DFT results

compound; symmetry; system; functional; VBM depth below vacuum [eV]
Rb2SiH5F; I4mm; (100) face, 5.7 Å thick; DFT-LDA; 4.3
barium palladium sulfide (BaPdS2); -; slab model of the (110) surface, slab thickness of about 11 Å; WC; 3.2
diindium pentatelluride(II); -; 2D sheet, layer count 3; rVV10; 5.1
cesium rubidium osmium oxide (CsRbOsO4); I-4; (100) face, 16.6 Å thick; mBEEF; 4.4
Al3As2Sb; P63mc; (10-10) face, 7.1 Å thick; r2SCAN meta-GGA; 5.0
GaInPAs; Pmm2; (010) face, 10.2 Å thick; r2SCAN meta-GGA; 5.0
indium orthotantalate; Cmmm; (100) face, 10.1 Å thick; HISS; 7.9
Li3ClI2; Imm2; (100) face, 8.6 Å thick; r2SCAN meta-GGA; 6.8